DFT results

Ga₂O₅Zn₂ (No. 194) by r2SCAN meta-GGA -> magnetization M 0.00 μB/atom